Simulation summary

formula  functional  E − E$_{WZ}$ [meV/atom]
rock-salt GaN  PET-MAD-S 1.6 (machine-learned potential)  466.0